Computed values

According to PBEsol, Al1 Co2 Ti1(110) surface (P4/mmm) (6.2 Å film) has an average nearest-neighbor distance ⟨dNN⟩ of 2.426 Å, a film thickness measured between the outermost atomic centers of 4.294 Å and a smallest interatomic separation of 2.348 Å.

According to rVV10, a neutral W vacancy (V_W) (site 1 of 2) in Mo1 S8 W3 (P-6m2) (36-atom cell, from the pure elements) has a defect formation energy of 5.16 eV.

At the HSE06 level, a freestanding sheet of Mo1 Se4 W1 (Pmmn) (2 layers) shows an E_vac − E_VBM of 5.42 eV.

At the PBE level, a neutral Si vacancy in GeSiO4 (P21) (24-atom cell) shows a total spin moment per cell of 3.999 μB and a largest atomic spin magnetic moment of 0.777 μB.

At the PBEsol level, Fe1 Ge4 Mn1 (I422) shows a calculated bandgap energy of 0.00 eV.

At the PBE level, chromium mononitride(11-20) surface (P-6m2) (4.0 Å film) (remark: doubtful) shows a near-Fermi-level density of states (DOS, window half-width ≈ 0.2 eV) of 0.920 states/eV per atom.

At the PBEsol+D3(BJ) level, the (0001) surface of trigonal Te (P3121) (10.0 Å film) (remark: doubtful: it includes the strain energy of another functional's geometry) shows a surface energy γ of 0.90 J/m².

According to r2SCAN+D4, a neutral Ba vacancy (20-fold site) in orthorhombic Ba2SiO4 (Pnma) (28-atom cell) has a total spin moment per cell of 1.996 μB and a largest atomic spin magnetic moment of 0.498 μB.

According to HSE06, the (100) surface of MgTe3 (P-421m) (3.9 Å film) has an E_vac − E_VBM of 5.36 eV.

At the PBE level, C1 Ge1 Si2(11-20) surface (P3m1) (3.4 Å film) (remark: doubtful: it includes the strain energy of another functional's geometry) shows a surface energy γ of 0.33 J/m².

According to PET-OMAD-S (machine-learned potential), a neutral S vacancy (V_S) (site 4 of 4) in Nb1 S8 Ta3 (Cm) (24-atom cell, from the pure elements) (remark: doubtful: it includes the strain energy of another functional's geometry) has a defect formation energy of 2.82 eV.

At the PBE level, TiMoN2 (P-6m2) shows a near-Fermi-level density of states (DOS, window half-width ≈ 0.4 eV) of 0.334 states/eV per atom.

According to PBE+D3(BJ), Hg substituting for In (site 2 of 3) in In3GaSe3S (P3m1) (1 in 12) has an energy of substitution of 1.20 eV.

At the r²SCAN level, Ba1 O2 S2 Sr1 Zn2(010) surface (Amm2) (7.7 Å film) shows an E_vac − E_VBM of 4.81 eV.

According to PBE, a neutral As vacancy (site 3 of 3) in Ga2Al2PAs3 (P1) (32-atom cell, from the pure elements) has a defect formation energy of 3.73 eV.

According to PBE+D3(BJ), a neutral Zr vacancy (V_Zr) in zirconium triselenide (P2₁/m) (32-atom cell) has a near-Fermi-level density of states (DOS, window half-width ≈ 0.4 eV) of 0.327 states/eV per atom.

According to PBE, Br3 Cl3 Cs2 Pt1 (R3m) has a ρ of 4.199 g/cm³, an average nearest-neighbor distance ⟨dNN⟩ of 2.736 Å, an a of 7.678 Å, a c-axis lattice parameter of 18.75 Å and a mean bond length at the Cs site for 12-fold coordination of 3.846 Å.

At the PBE level, Mo1 Ta1 W1(010) surface (Fmm2) (6.9 Å film) shows an average nearest-neighbor distance ⟨dNN⟩ of 2.736 Å, a film thickness measured between the outermost atomic centers of 4.688 Å and a smallest interatomic separation of 2.707 Å.

At the PBEsol level, beta-nickel monosulfide(11-20) surface (18.8 Å film) shows an average nearest-neighbor distance ⟨dNN⟩ of 2.198 Å, a film thickness measured between the outermost atomic centers of 17.46 Å and a smallest interatomic separation of 2.163 Å.

At the PBEsol level, Lu1 O3 Y1(11-20) surface (P3m1) (5.4 Å film) shows a surface energy γ of 1.67 J/m².

At the PBE level, Al3 Cu1 Pt1(11-20) surface (P3m1) (4.2 Å film) shows an electron work function of 4.62 eV.

According to PET-OMat-S (machine-learned potential), C1 Si3 (Imm2) has a bulk elastic modulus of 125 GPa.

At the PET-OMat-S (machine-learned potential) level, Nb3 Ni1 Zn1(110) surface (I4mm) (9.3 Å film) shows a surface energy γ of 1.73 J/m².

According to optB88-vdW, a neutral B vacancy (site 2 of 2) in ScTaB4 (Pmmm) (24-atom cell, from the pure elements) (remark: doubtful: it includes the strain energy of another functional's geometry) has a defect formation energy of 2.97 eV.